DFT results

AuSn on amorphous Al2O3; DFT (r2SCAN) (remark: a learned potential made the glass); vacuum WF of the gate electrode with the dielectric removed: 4.323 eV; W_sep (unrelaxed): 0.486 J m-2
NiZr on amorphous Al2O3; DFT (r2SCAN) (remark: a learned potential made the glass); vacuum WF of the gate electrode with the dielectric removed: 3.414 eV; W_sep (unrelaxed): 3.001 J m-2
largely disordered BeHf–Al2O3 interface, with 2 interfacial O atoms per nm²; DFT (r2SCAN) (remark: a learned potential made the glass); vacuum WF of the gate electrode with the dielectric removed: 3.750 eV; W_sep (unrelaxed): 3.640 J m-2
AlW–Al2O3 interface; DFT (r2SCAN) (remark: a learned potential made the glass); vacuum WF of the gate electrode with the dielectric removed: 4.224 eV; W_sep (unrelaxed): 1.691 J m-2
CrTi–HfO2 interface; DFT (r2SCAN) (remark: a learned potential made the glass); vacuum WF of the gate electrode with the dielectric removed: 3.563 eV; W_sep (unrelaxed): 3.685 J m-2
largely disordered NbSc–HfSiO4 interface, with 4.5 interfacial O atoms per nm²; DFT (r2SCAN) (remark: a learned potential made the glass); vacuum WF of the gate electrode with the dielectric removed: 3.140 eV
Ta3Be–HfO2 interface; DFT (r2SCAN) (remark: a learned potential made the glass); vacuum WF of the gate electrode with the dielectric removed: 4.061 eV; W_sep (unrelaxed): 3.406 J m-2
crystalline Hf3TaC4 on amorphous Al2O3 with 4.5 O/nm² between them; DFT (r2SCAN) (remark: a learned potential made the glass); vacuum WF of the gate electrode with the dielectric removed: 4.783 eV